Computed values

With r²SCAN, we obtain for a silicon interstitial defect in MgZr4N5 (space group I4/m) a M_tot(host cell + one Si atom) − M_tot(host cell) of 0.00 μ_B.

With r²SCAN, we obtain for a silicon interstitial defect in BaNi12B6 (space group R-3m) a M_tot(host cell + one Si atom) − M_tot(host cell) of 0.00 μ_B.